Computed values

At the LAK with a full core hole on r2SCAN geometries level, an O atom (neighbours Ga at 1.87 Å (which has 5 O), Zn at 1.91 Å (4 O), Zn at 1.96 Å (4 O)) in amorphous ternary oxide containing gallium and zinc in a mole ratio of 1 to 5 (sample 1, generated by quenching, no defect introduced, smeared by 1 eV, energy axis anchored to the peak position measured for ZnO) (remark: not checked against measurements; a learned potential made the glass) shows a cross section at the 1st of 2 maxima in the O K-edge NEXAFS spectrum of 1.23 Mb and an O K-edge XAS intensity at the top of peak 2 of 2 (as a cross section) of 0.43 Mb. According to ωB97M-V/SMD//B3LYP-D4 with no outer waters, the [NbO(HSO4)(SO4)(H2O)3] species in an aqueous medium (pentagonal bipyramidal, singlet, ligand bound by 3 sulfuryl O, protonated at sulfuryl O; ligand, in any protonation state: sulfate) has a lowest Wiberg bond order from Nb to the ligand's sulfuryl O of 0.27, a highest Wiberg bond order from Nb to the ligand's sulfuryl O of 0.52, a Nb–oxo Wiberg bond index of 2.00, a min. Nb–O(aqua) Wiberg bond order (WBO) of 0.39 and a highest WBI among the Nb–H2O bonds of 0.41. At the hybrid DFT (HSE06) level, the point defect Os_C in C (#227) (charge -1, spin 1/2, about C3v symmetry, nucleus: C with 4 C at 1.49 to 1.56 Å, 2.7 Å from the atom with the most spin, mean of 3 alike) shows a ¹³C isotropic hyperfine parameter a_iso of 16.1 MHz, a ¹³C anisotropic hyperfine parameter b (A∥ = a + 2b) of 1.24 MHz, a ∫(ρ↑ − ρ↓) dV over the atom's Voronoi cell of 0.022 electrons, an atomic s spin population ρs (PAW sphere) of 0.002 electrons and a l = 1 component of the spin population in the atom's PAW sphere of 0.003 electrons. At the LAK ΔSCF on r2SCAN geometries level, an N atom (bonded to 1 Si at 1.72 Å and 5 Ti at 2.16 to 2.66 Å; 3.0 Å from the defect's centre; 0.5 Å outside the electrode's outer plane) at an N vacancy (in the electrode's outer plane) in a stack of TiN(001)/amorphous SiO2/TiN(001) with an excess of 1.7 O atoms nm⁻² (remark: atoms' shifts narrowly missed their lab check; one small model of the interface) shows a N 1s core-electron binding energy (CEBE) from the Fermi level, with one-line calibration to experiment of 397.55 eV and a N 1s XPS chemical shift from the mean line of the electrode interior in the defect-free stack of 0.38 eV. According to r2SCAN molecular dynamics, the recoil ejection of Cu from the surface of bare (111)-oriented Cu2O surface (Cu coordinated to 1 O of the surface and sitting 1.23 Å below the top atom, one run after a 4.418 eV kick straight out along the normal, lateral cell area 1.24 nm², 0 K) (remark: may be off, as the trajectory didn't conserve energy well) has a force on Cu at 138.57 fs (positive back toward the surface) of 0.60 eV/Å, a force on Cu at 174.57 fs (positive back toward the surface) of 0.27 eV/Å and a force on Cu at 219.57 fs (positive back toward the surface) of 0.10 eV/Å. At the hybrid DFT (HSE06) level, the point defect Mo_Al in AlN (spin magnetic moments of 0 and 1 μB in charge states +3 and +2, respectively) (remark: such energies were too low in their lab check) shows a vertical luminescence energy for conduction-band electron capture, initial defect charge +3 of 3.81 eV, a vertical optical ionization energy, electron to the conduction band, initial charge state +2 of 5.37 eV, a vertical optical emission energy, defect to valence band, charge +2 before capture of 0.23 eV and a vertical optical ionization energy, hole to the valence band, initial charge state +3 of 1.78 eV. At the DD-PBE0 on HSE06 geometries level, a nearest-neighbor Nb_Hf–H_i pair in m-HfO2 (charge -1, spin 1/2, about C1 symmetry, nucleus: Nb with 1 H at 1.76 Å and 7 O at 2.08 to 2.32 Å, part of the defect and with the most spin) (remark: not checked against measurements) shows a ⁹³Nb quadrupole coupling constant e²Qq/h of -45.9 MHz. According to LDA on r2SCAN+rVV10 geometries, a short-circuited TaN(111)/Al0.67Sc0.33N(0001)/TaN(111) capacitor with a wurtzite film and Ta-terminated electrodes (8 cation planes thick, ordered alloy with zigzag chains of the rarer cation, rock-salt TaN strained to fit the film, abrupt single-domain model, polarized from bottom to top, with one N moved from the film's outermost layer into the electrode at the bottom interface, one per 55 Å², neutral cell) (remark: not checked against measurements; the electrode is strained by up to 5.4%; an electrode reconstructed) has an E(N moved into electrode) − E(N on its original site) of 0.92 eV. According to r2SCAN ΔSCF on r2SCAN+rVV10 geometries, an N atom (in C8H24N4Ta; bonded to 2 C and Ta; accepting an H bond from N; one of 4 alike) of the adsorbed product of the step N-H* + Ta(NMe2)5 → N-Ta(NMe2)4* + HNMe2 on TiN(111), with a full layer of NH in the places of the next N (coverage 1.08 per nm²) (remark: its lab check passed, but had no case like this; an idealized termination; the product may have lower forms) has an initial-state N 1s chemical shift referenced to the substrate signal of -0.32 eV. At the r2SCAN+rVV10 level, the reaction GeH3SiH3(g) → GeH3* + SiH3* (dissociative adsorption) at the two atoms of one dimer (bare Si and bare Si) on 2×1-reconstructed Si(001) with all other surface sites terminated by H (slab area 2.36 nm² per cell) (remark: its k-points omit Γ, so the gap may be too wide) shows a pre-reaction HOMO level of the slab relative to E_vac of -5.15 eV and a slab LUMO energy relative to vacuum before the reaction step of -3.98 eV. At the r2SCAN molecular dynamics level, one impact of a neutral 25 eV Ar atom on (2×1)-O phase on Mo(110), with half a monolayer of O in threefold hollow sites (incidence 0° from the normal, target 0.1 Å from the outermost atom, O, straight path 0.10 Å from O elevated 1.1 Å above the top and 1.65 Å from Mo at the top, T_slab = 0 K, depth counted down from the host's highest atom, negative above) (remark: one trajectory, not a mean) shows a total kinetic energy of the slab atoms after 376.6 fs of 5.18 eV. At the RPBE level, an isolated Si adatom on Pd(100) (remark: the same calculation in r2SCAN+rVV10 missed its lab check on barriers; the program warned about an electronic state; the slab's magnetism may be an artefact) shows an Ea for hopping along the fast-diffusion direction of 1.671 eV and an activation barrier for atomic exchange between the adatom and the surface layer of 0.410 eV.